orthorhombic CdHgS3SeZn2 (#38) by MACE-MPA-0 (machine-learned potential) → formation energy from the elements -0.57 eV per atom
tetragonal GeIr2PY (#107) by HSE06 (remark: doubtful: it includes the strain energy of another functional's geometry) → formation energy from the elements -1.02 eV per atom
hexagonal PdSrZn (#187) by vdW-DF → formation energy from the elements -0.71 eV per atom
tetragonal O4PbZr (#119) by RPA@r²SCAN → formation energy from the elements -2.21 eV per atom